*HCOOH → *HCOO + *H on CH2CHCH2*-precovered Ru(0001), 2.9 CH2CHCH2* nm⁻², simulation cell of 1.02 nm² in the surface plane by harmonic transition-state theory on rev-vdW-DF2 (remark: this method missed its lab check on clean surfaces' barriers; any barrier to entering the layer is left out) -> log10 γ (reaction probability per gas-phase collision with the surface, no blocking by the layer, 300 °C) 0.0